Ba2Ca2Ag4AsP3 (Cm, monoclinic); PBEsol; heat of formation: -0.79 eV/atom